Calculated properties

* amorphous Ti$_{0.82}$Al$_{0.18}$O$_{1.91}$: r²SCAN+rVV10 (remark: a learned potential made the glass) phonon heat capacity C$_{v}$(100 K) in the harmonic approximation 0.234 J/(g K), phonon heat capacity C$_{v}$(150 K) in the harmonic approximation 0.391 J/(g K), phonon heat capacity C$_{v}$(200 K) in the harmonic approximation 0.520 J/(g K), phonon heat capacity C$_{v}$(250 K) in the harmonic approximation 0.618 J/(g K), phonon heat capacity C$_{v}$(300 K) in the harmonic approximation 0.692 J/(g K), phonon heat capacity C$_{v}$(400 K) in the harmonic approximation 0.789 J/(g K)
* amorphous In$_{0.16}$Ge$_{0.46}$Se$_{0.38}$: r²SCAN+rVV10 (remark: a learned potential made the glass) phonon heat capacity C$_{v}$(100 K) in the harmonic approximation 0.215 J/(g K), phonon heat capacity C$_{v}$(150 K) in the harmonic approximation 0.256 J/(g K), phonon heat capacity C$_{v}$(200 K) in the harmonic approximation 0.275 J/(g K), phonon heat capacity C$_{v}$(250 K) in the harmonic approximation 0.285 J/(g K), phonon heat capacity C$_{v}$(300 K) in the harmonic approximation 0.291 J/(g K), phonon heat capacity C$_{v}$(400 K) in the harmonic approximation 0.297 J/(g K)
* amorphous Ge$_{0.16}$As$_{0.09}$P$_{0.07}$Se$_{0.68}$: r²SCAN+rVV10 (remark: a learned potential made the glass) phonon heat capacity C$_{v}$(500 K) in the harmonic approximation 0.328 J/(g K), phonon heat capacity C$_{v}$(600 K) in the harmonic approximation 0.330 J/(g K)
* amorphous Si70Mg30 oxynitride with 31% N: r²SCAN+rVV10 (remark: a learned potential made the glass) phonon heat capacity C$_{v}$(500 K) in the harmonic approximation 0.997 J/(g K), phonon heat capacity C$_{v}$(600 K) in the harmonic approximation 1.06 J/(g K)
* amorphous Ta$_{0.73}$Hf$_{0.19}$La$_{0.08}$O$_{2.325}$: r²SCAN+rVV10 (remark: a learned potential made the glass) phonon heat capacity C$_{v}$(500 K) in the harmonic approximation 0.342 J/(g K), phonon heat capacity C$_{v}$(600 K) in the harmonic approximation 0.354 J/(g K)
* amorphous Co$_{0.69}$Mo$_{0.06}$B$_{0.05}$P$_{0.2}$: r²SCAN (remark: a learned potential made the glass) phonon heat capacity C$_{v}$(100 K) in the harmonic approximation 0.222 J/(g K), phonon heat capacity C$_{v}$(150 K) in the harmonic approximation 0.312 J/(g K), phonon heat capacity C$_{v}$(200 K) in the harmonic approximation 0.364 J/(g K), phonon heat capacity C$_{v}$(250 K) in the harmonic approximation 0.395 J/(g K), phonon heat capacity C$_{v}$(300 K) in the harmonic approximation 0.415 J/(g K), phonon heat capacity C$_{v}$(400 K) in the harmonic approximation 0.437 J/(g K)
* amorphous Ta$_{0.63}$Ga$_{0.37}$O$_{2.13}$: r²SCAN+rVV10 (remark: a learned potential made the glass) phonon heat capacity C$_{v}$(500 K) in the harmonic approximation 0.394 J/(g K), phonon heat capacity C$_{v}$(600 K) in the harmonic approximation 0.409 J/(g K)
* amorphous Ge$_{0.46}$Si$_{0.17}$Se$_{0.37}$: r²SCAN+rVV10 (remark: a learned potential made the glass) phonon heat capacity C$_{v}$(100 K) in the harmonic approximation 0.224 J/(g K), phonon heat capacity C$_{v}$(150 K) in the harmonic approximation 0.280 J/(g K), phonon heat capacity C$_{v}$(200 K) in the harmonic approximation 0.311 J/(g K), phonon heat capacity C$_{v}$(250 K) in the harmonic approximation 0.329 J/(g K), phonon heat capacity C$_{v}$(300 K) in the harmonic approximation 0.340 J/(g K), phonon heat capacity C$_{v}$(400 K) in the harmonic approximation 0.352 J/(g K)
* amorphous Si$_{0.56}$Mg$_{0.36}$Al$_{0.08}$O$_{1.6}$: r²SCAN+rVV10 (remark: a learned potential made the glass) phonon heat capacity C$_{v}$(100 K) in the harmonic approximation 0.276 J/(g K), phonon heat capacity C$_{v}$(150 K) in the harmonic approximation 0.445 J/(g K), phonon heat capacity C$_{v}$(200 K) in the harmonic approximation 0.585 J/(g K), phonon heat capacity C$_{v}$(250 K) in the harmonic approximation 0.698 J/(g K), phonon heat capacity C$_{v}$(300 K) in the harmonic approximation 0.790 J/(g K), phonon heat capacity C$_{v}$(400 K) in the harmonic approximation 0.923 J/(g K)
* amorphous Zr50Cu50: r²SCAN (remark: a learned potential made the glass) phonon heat capacity C$_{v}$(500 K) in the harmonic approximation 0.317 J/(g K), phonon heat capacity C$_{v}$(600 K) in the harmonic approximation 0.319 J/(g K)
* amorphous Y$_{0.5}$Si$_{0.29}$Zr$_{0.21}$O$_{1.75}$: r²SCAN+rVV10 (remark: a learned potential made the glass) phonon heat capacity C$_{v}$(500 K) in the harmonic approximation 0.598 J/(g K), phonon heat capacity C$_{v}$(600 K) in the harmonic approximation 0.622 J/(g K)
* amorphous Ga$_{0.12}$As$_{0.33}$Te$_{0.24}$Se$_{0.31}$: r²SCAN+rVV10 (remark: a learned potential made the glass) phonon heat capacity C$_{v}$(100 K) in the harmonic approximation 0.204 J/(g K), phonon heat capacity C$_{v}$(150 K) in the harmonic approximation 0.240 J/(g K), phonon heat capacity C$_{v}$(200 K) in the harmonic approximation 0.257 J/(g K), phonon heat capacity C$_{v}$(250 K) in the harmonic approximation 0.265 J/(g K), phonon heat capacity C$_{v}$(300 K) in the harmonic approximation 0.271 J/(g K), phonon heat capacity C$_{v}$(400 K) in the harmonic approximation 0.276 J/(g K)
* amorphous La$_{0.44}$Hf$_{0.28}$Sr$_{0.28}$O$_{1.5}$: r²SCAN+rVV10 (remark: a learned potential made the glass) phonon heat capacity C$_{v}$(100 K) in the harmonic approximation 0.165 J/(g K), phonon heat capacity C$_{v}$(150 K) in the harmonic approximation 0.230 J/(g K), phonon heat capacity C$_{v}$(200 K) in the harmonic approximation 0.275 J/(g K), phonon heat capacity C$_{v}$(250 K) in the harmonic approximation 0.305 J/(g K), phonon heat capacity C$_{v}$(300 K) in the harmonic approximation 0.326 J/(g K), phonon heat capacity C$_{v}$(400 K) in the harmonic approximation 0.350 J/(g K)
* amorphous AlZrSiO$_{x}$N$_{y}$ (Al:Zr:Si = 70:24:6, O:N = 50:50): r²SCAN+rVV10 (remark: a learned potential made the glass) phonon heat capacity C$_{v}$(100 K) in the harmonic approximation 0.185 J/(g K), phonon heat capacity C$_{v}$(150 K) in the harmonic approximation 0.320 J/(g K), phonon heat capacity C$_{v}$(200 K) in the harmonic approximation 0.439 J/(g K), phonon heat capacity C$_{v}$(250 K) in the harmonic approximation 0.537 J/(g K), phonon heat capacity C$_{v}$(300 K) in the harmonic approximation 0.614 J/(g K), phonon heat capacity C$_{v}$(400 K) in the harmonic approximation 0.718 J/(g K)
* amorphous As22Sb22Te32Se24: r²SCAN+rVV10 (remark: a learned potential made the glass) phonon heat capacity C$_{v}$(500 K) in the harmonic approximation 0.239 J/(g K), phonon heat capacity C$_{v}$(600 K) in the harmonic approximation 0.240 J/(g K)
* amorphous Ge37As26Ga6S31: r²SCAN+rVV10 (remark: a learned potential made the glass) phonon heat capacity C$_{v}$(100 K) in the harmonic approximation 0.242 J/(g K), phonon heat capacity C$_{v}$(150 K) in the harmonic approximation 0.310 J/(g K), phonon heat capacity C$_{v}$(200 K) in the harmonic approximation 0.347 J/(g K), phonon heat capacity C$_{v}$(250 K) in the harmonic approximation 0.367 J/(g K), phonon heat capacity C$_{v}$(300 K) in the harmonic approximation 0.380 J/(g K), phonon heat capacity C$_{v}$(400 K) in the harmonic approximation 0.393 J/(g K)